PBEsol ΔSCF on r2SCAN+rVV10 geometries predicts that an Al atom (in C4H10Al; bonded to 2 C, and to O of the surface) of reacted AlEt3 (split into C4H10Al (on O) and C2H5 (on Si)) on amorphous SiO2 with 4.1 OH per nm² (coverage 0.69 per nm²) (remark: its lab check passed, but had no case like this; one small patch, and a learned potential made the glass; the surface is metastable, as it has a lower form; its calibration, in a metal, may not carry over; other products may be lower) has a core-level Al 2p3/2 binding energy (from the vacuum level of the adsorbate-free surface, calibrated to one measured line) of 79.16 eV.

PBEsol ΔSCF on r2SCAN+rVV10 geometries gives a surface Al atom (bonded to 6 O; 2.0 Å below the adsorbate-free surface's top heavy atom) beside reacted HCl (split into Cl (on Al) and H (on O)) on OH-terminated amorphous Al2O3 (7.2 OH nm⁻²) (areal coverage of 0.90 per square nanometer) (remark: its lab check passed, but had no case like this; one small patch, and a learned potential made the glass; the surface is metastable, as it has a lower form; its calibration, in a metal, may not carry over; other products may be lower) a core-level Al 2p3/2 binding energy (from the vacuum level of the adsorbate-free surface, calibrated to one measured line) of 79.72 eV.

PBEsol ΔSCF on r2SCAN+rVV10 geometries gives an Al atom (in C4H10AlO; bonded to O and C, and to 2 N of the surface) of the adsorbed product of the step N-H* + AlMe2(OiPr) → N-AlMe(OiPr)* + CH4 on AlN(10-10), with one NH2 on each top Al and one H on each top N (coverage 1.08 per nm²) (remark: its lab check passed, but had no case like this; its calibration, in a metal, may not carry over; the product may have lower forms) a core-level Al 2p3/2 binding energy (from the vacuum level of the adsorbate-free surface, calibrated to one measured line) of 77.38 eV.

PBEsol ΔSCF on r2SCAN+rVV10 geometries predicts that a surface Al atom (bonded to 9 Al, and to Hf of the adsorbate; level with the adsorbate-free surface's top heavy atom; one of 2 alike) beside intact adsorbed HfCl4 on pristine Al(111) (areal coverage of 0.91 per square nanometer) (remark: its lab check passed, but had no case like this) has a core-level Al 2p3/2 binding energy (from the Fermi level, calibrated to one measured line) of 72.48 eV and a core-level Al 2p3/2 binding-energy shift (relative to the substrate's own line) of -0.16 eV.